With r²SCAN+U, we obtain for MnLi2Cl6 (P21/c) an electron effective mass of 7.10 mₑ.

With r²SCAN+rVV10, we obtain for La2GeAt2 (P-3m1) an electron effective mass of 0.42 mₑ.

Calculations on BiAgCaSe3 (P21/m) with r²SCAN+rVV10 yield an electron effective mass of 0.31 mₑ.

With r²SCAN+rVV10, we obtain for C12H8Cl3NO2S (P-1) an electron effective mass of 5.40 mₑ.

With r²SCAN+rVV10, we obtain for C3H7N5O6 (P-1) an electron effective mass of 4.70 mₑ.

With r²SCAN, we obtain for Np2NCl3 (C2/m) an electron effective mass of 3.80 mₑ.

Calculations on Ce3Sb2N2 (C2/m) with r²SCAN yield an electron effective mass of 8.00 mₑ.

Calculations on Na2TcH9 (P-62m) with r²SCAN yield an electron effective mass of 2.90 mₑ.

Calculations on C17H12BrNO (P-1) with r²SCAN+rVV10 yield an electron effective mass of 6.20 mₑ.

With r²SCAN+rVV10, we obtain for CoYCsSe3 (Cmcm) an electron effective mass of 3.00 mₑ.

With r²SCAN, we obtain for NaNiPS4 (I4/mcm) an electron effective mass of 0.92 mₑ.

Calculations on Sr3CrO5 (I4/mcm) with r²SCAN+U yield an electron effective mass of 2.80 mₑ.

Calculations on BaSiN2 (Pnma) with r²SCAN yield an electron effective mass of 1.00 mₑ.

With r²SCAN+U+rVV10, we obtain for Mn5HgCl12 (C2/m) an electron effective mass of 2.60 mₑ.

With r²SCAN+U+rVV10, we obtain for MnTl3Rb3Cl8 (R-3m) an electron effective mass of 1.40 mₑ.

Calculations on C4H3N3O4 (P21/c) with r²SCAN+rVV10 yield an electron effective mass of 9.90 mₑ.